| Crystal | Symmetry | Case | Functional | Remark | Result |
|---|---|---|---|---|---|
| AlSeTe5Zn5 | P1 | dopants close together | PET-MAD-S 1.6+D3(BJ) (machine-learned potential) | - | interaction energy of the pair (negative for attraction) 0.750 eV |
| AgScSeSrTe2 | Cmcm | neutral O interstitial (O_{i}), 36-site supercell, all Δμ = 0 relative to the elemental phases | SCAN+rVV10 | doubtful: it includes the strain energy of another functional's geometry | defect formation energy -2.05 eV |